formula  symmetry  system  method  remark  result
wurtzite BeO  P63mc  C on Be's site, charge -2, C relaxed off the site, like an interstitial beside a vacancy, no free-carrier scattering, 1e20 defects/cm³  PBEsol (partly with r2SCAN force constants) + T-matrix and Boltzmann transport  the same calculation in r2SCAN missed its lab check on dopants that give free carriers; the defect's scattering is probably a little low  mean phonon-defect scattering rate (3 THz) 5.5 ns⁻¹; mean phonon-defect scattering rate (4 THz) 28 ns⁻¹; mean phonon-defect scattering rate (6 THz) 270 ns⁻¹; mean phonon-defect scattering rate (8 THz) 210 ns⁻¹; mean phonon-defect scattering rate (12 THz) 200 ns⁻¹; mean phonon-defect scattering rate (16 THz) 190 ns⁻¹
bilayer of a-HfO₂ on top of a-SiO₂  -  Hf atom (bonded to 5 O at 1.96 to 2.28 Å and 2 H at 2.00 to 2.33 Å; bonded to the added H; 1.5 Å into the amorphous HfO2 from the interface) at an O vacancy with added 2 H (charge 0; 0.6 Å into the amorphous HfO2 from the interface) in a stack  HSE06 hybrid DFT  one small model of the interface; includes a wider rearrangement of the stack  intrinsic-atomic-orbital (IAO) charge of Hf (ground state) 1.44 e
gas-phase ligand exchange between TiF₄ and SiCl(CH₃)₃ to form TiClF₃ and SiF(CH₃)₃  -  -  transition-state theory with Eckart tunneling on PW6B95-D3(BJ)//ωB97X-D3(BJ)  not checked against measurements  log10 of the rate constant in cm³ molecule⁻¹ s⁻¹ (100 °C, high-pressure limit) -24.4; log10 of the rate constant in cm³ molecule⁻¹ s⁻¹ (200 °C, high-pressure limit) -22.4; log10 of the rate constant in cm³ molecule⁻¹ s⁻¹ (300 °C, high-pressure limit) -21.1; log10 of the rate constant in cm³ molecule⁻¹ s⁻¹ (400 °C, high-pressure limit) -20.1
monoclinic ZrO2  P21/c  Cl on O's site next to Sc on Zr's site, charge -1, spin 1/2, on the O site with 3 Zr at a mean 2.09 Å, about C1 symmetry, nucleus: Zr with 7 O at 2.05 to 2.30 Å, 5.6 Å from the atom with the most spin  PBEsol on HSE06 geometries  hardly checked against measurements for such a metal; much of the isotropic part may be the PAW potential's error; the isotropic part is numerically unsure by about 3 MHz; the orbital term is left out, and may be large; the isotropic part lacks core polarization  isotropic ⁹¹Zr hyperfine coupling a -6.34 MHz
gas-phase ion-pair formation e⁻ + Nb(O)H(OiPr)2 → Nb(O)H(OiPr)⁻ + OiPr⁺ (rearranged) + e⁻  -  -  B2GP-PLYP-D3(BJ)//ωB97X-D3(BJ)  not checked against measurements; a ground state's spin is unsure  thermochemical threshold energy at 0 K 9.71 eV
SiOCN glass (H atomic fraction 11%, model stoichiometry Si₄₀O₄₀N₁₈C₁₀H₁₄)  -  reaction Si-C + H2S → Si-SH + H-C of one molecule with one Si-C bond, typical bond, 1.88 Å, Si bonded to 2 O, 1 N, 1 C, leaving C to 4 Si at 105°, 111° and 122° from the bond  r2SCAN+rVV10  not checked against measurements; the glass is a bond-switching model  energy of the molecule beside the bond before it reacts (relative to the free gas and the empty glass) -0.43 eV
Rh(CH₂CHCH₂)₃* on Rh(111)  -  -  rev-vdW-DF2  this method missed its lab check  adsorption energy (negative if bound) -1.81 eV
amorphous InGaO_x (In/Ga = 3/1)  -  Ga atom (bonded to 4 O; 3.54 Å from the defect) at an O vacancy (charge +2; the missing O was bonded to 2 In and 1 Ga; nearest metals Ga at 2.1 Å, In at 2.5 Å, In at 2.7 Å, In at 3.1 Å and In at 3.2 Å)  r2SCAN meta-GGA  such values missed their lab check; a learned potential made the glass  quadrupole coupling C_Q of ⁷¹Ga 24.3 MHz; field-gradient asymmetry η 0.47
α-Al2O3  R-3c  Hf on Al's site next to N on O's site, in its lowest form at each charge  HSE06 hybrid DFT  the supercell may bias an open shell's anisotropy; not checked against measurements  change in formation energy at a hydrostatic volume change of -1.5% (charge -1, Fermi level at the valence band top) 354 meV; change in formation energy at a hydrostatic volume change of +1.5% (charge -1, Fermi level at the valence band top) -345 meV; change in formation energy at -2% biaxial strain in the (001) plane (charge -1, Fermi level at the valence band top) 802 meV; change in formation energy at +2% biaxial strain in the (001) plane (charge -1, Fermi level at the valence band top) -1015 meV; change in formation energy at -1% strain under uniaxial stress along [100] in the most favourable orientation (charge -1, Fermi level at the valence band top) 104 meV; change in formation energy at +1% strain under uniaxial stress along [100] in the most favourable orientation (charge -1, Fermi level at the valence band top) -206 meV
Pd₂Al₃  P-3m1, #164  D5_13, tensile loading in the [10-10] direction under uniaxial stress  r2SCAN meta-GGA  -  true tensile stress (at 1% tensile strain) 1.82 GPa; true tensile stress (at 2.5% tensile strain) 4.28 GPa; true tensile stress (at 5% tensile strain) 7.67 GPa; true tensile stress (at 7.5% tensile strain) 10.5 GPa; true tensile stress (at 10% tensile strain) 12.5 GPa; true tensile stress (at 12.5% tensile strain) 14.0 GPa
short-circuited Pd(110)/Hf₀.₅Zr₀.₅O₂(001)/Pd(110) capacitor with a polar Pca2_1 film  -  8 cation layers, ordered cation arrangement, fcc palladium pseudomorphic to the film, single ferroelectric domain, abrupt junctions, P relative to centrosymmetric cubic fluorite  PBEsol on r2SCAN+rVV10 geometries  the same calculation in r2SCAN+rVV10 missed its lab check; an electrode reconstructed; includes any change in the interface's bonding  change in the electron barrier on polarization switching (pointing away from the electrode minus toward it) -0.49 eV
vacancy on the Ga site near the interface of SiO₂ on both polar surfaces of Al₀.₂₅Ga₀.₇₅N  -  depth 1.2 Å in Al₀.₂₅Ga₀.₇₅N, interface 2 = N-polar (000-1) Al₀.₂₅Ga₀.₇₅N meeting SiO₂, 4 N nearest neighbours  HSE06 hybrid DFT  one site in one model; the defect moves or rebonds away from this site  net spin moment (charge state -3) 0.00 μB; shortest distance across the vacancy, N-N (charge state -3) 2.84 Å
OH-terminated α-cristobalite SiO₂(101) bearing 4.9 single Si–OH groups per square nanometer  -  C atom (in C7H9MgO3; bonded to H, O and 2 C) of the adsorbed product of the step O-Mg(EtCp)* + O3 → O-Mg(EtCpO3)* (earlier: Mg(EtCp)2 binds at O-H and loses EtCp as EtCpH), adsorbed at an areal density of 0.61/nm²  PBEsol ΔSCF on r2SCAN+rVV10 geometries  not checked against measurements; the product may have lower forms  core-level C 1s binding-energy shift (relative to C bonded to H, 2 C and Mg in gaseous Mg(EtCp)2, C-C 1.42 Å, C-Mg 2.32 Å) 1.51 eV
gas-phase ion-pair formation e⁻ + SnH2(NMe2)2 → SnH2(NMe2)⁻ + NMe2⁺ (rearranged) + e⁻  -  -  CCSD(T)//ωB97X-D3(BJ)  not checked against measurements  thermochemical threshold energy at 0 K 6.40 eV
amorphous In-Ga-Zn oxide (In:Ga:Zn = 10:1:1)  -  In atom (bonded to 5 O at 2.09 to 2.17 Å), defect-free, quenched sample 6  HSE06 on r2SCAN geometries  such values missed their lab check, which had only other elements; a learned potential made the glass  quadrupole coupling C_Q of ¹¹⁵In -175 MHz
the reaction C2H5* → C2H4* + H* on Hf/N-terminated HfN(100)  -  -  optB88-vdW//rev-vdW-DF2  not checked against measurements  reaction energy (each species adsorbed separately) 0.22 eV
amorphous InGaO_x (In/Ga = 1/5)  -  O atom (bonded to 1 In and 2 Ga at 1.87 to 2.09 Å), defect-free quenched configuration #5  r2SCAN meta-GGA  such values missed their lab check; a learned potential made the glass  quadrupole coupling C_Q of ¹⁷O 4.66 MHz; field-gradient asymmetry η 0.40
4H-SiC (P63mc) with Cd on 6.25% of the C sites (3.0×10²¹ cm⁻³)  -  periodic array of neutral dopants, site beside 4 Si (hexagonal), at the undoped r2SCAN lattice, site symmetry 3m, no spin-orbit coupling  TASK on r2SCAN geometries  not checked against measurements; the structure may be peculiar to so small a cell; another form is close in energy, and other methods may prefer it  band velocity relative to the undoped band's (corrected for the array's band folding, valence band, at the level that one hole per dopant would reach) 0.73; spectral weight kept by the unfolded band (valence band, at the level that one hole per dopant would reach) 64 %; share of the band on Cd (valence band, at the level that one hole per dopant would reach) 0.3 %; share of the band on the replaced atom before doping (valence band, at the level that one hole per dopant would reach) 4.6 %
a-In–Ga–Zn–O with cation ratio In:Ga:Zn = 2:1:2  -  O atom (bonded to 1 In, 1 Ga and 1 Zn; to 2 In and 1 Ga without the defect; 2.71 Å from the defect) at an O vacancy with one H 2.2 Å away (charge -1; as H on metal; the missing O was bonded to 3 In and 1 Ga; the metals nearest to the vacant site are Ga at 1.6 Å, In at 2.2 Å, In at 2.5 Å, In at 2.5 Å and Ga at 3.4 Å)  LAK on r2SCAN geometries  such values missed their lab check; a learned potential made the glass; it may ionize in a larger cell; metals trap two of the electrons, and in HSE06 such forms are almost never as stable as charge +1  quadrupole coupling C_Q of ¹⁷O -3.79 MHz
insertion WOCl₄(g) + GeH₂(g) → WO(GeH₂Cl)Cl₃(g)  -  -  PBE0-D3(BJ)//ωB97X-D3(BJ)  the same calculation in ωB97M-V missed its lab check on transition metals' reaction enthalpies  reaction enthalpy at 298 K -185.6 kJ/mol
CH₃CHCH adsorbed on Al-terminated D023-ZrAl₃(110)  -  -  rev-vdW-DF2  -  net Bader charge on the adsorbate -0.99 e; work function change on adsorption (one adsorbate per 1.47 nm²) -0.34 eV; highest harmonic wavenumber of the adsorbate 3021 cm-1
Al(CH3CH(CH2)CH3)2(hfac) adsorbed on Al/Cu-terminated η2-CuAl(001) (axes b < c < a)  -  hfac: hexafluoroacetylacetonate  optB88-vdW//rev-vdW-DF2  the same calculation in rev-vdW-DF2 missed its lab check on binding energies  harmonic free energy of adsorption at 10 Pa (200 °C) -1.78 eV; harmonic free energy of adsorption at 10 Pa (300 °C) -1.44 eV; harmonic free energy of adsorption at 10 Pa (400 °C) -1.11 eV
aqueous conversion of [BaF(OH)(H2O)4] (roughly pentagonal pyramidal, singlet) to [BaF(OH)(H2O)3] (trigonal bipyramidal, singlet)  -  water gained or lost referenced to the liquid  ωB97M-V/SMD//B3LYP-D4 with no outer waters  not checked against measurements  standard Gibbs energy change at 25 °C 4.1 kJ/mol
wurtzite GaN  P63mc  Tc on Ga's site, charge +2, spin 1, about C3v symmetry, nucleus: Ga with 4 N at 1.93 to 2.03 Å, 3.26 Å from the atom with the most spin, mean of 3 alike  r2SCAN on HSE06 geometries  the isotropic part lacks core polarization; in a test radical the isotropic part was over 25% off the all-electron value  isotropic ⁶⁹Ga hyperfine coupling a 25.4 MHz; axial ⁶⁹Ga hyperfine coupling b (A∥ = a + 2b) 3.12 MHz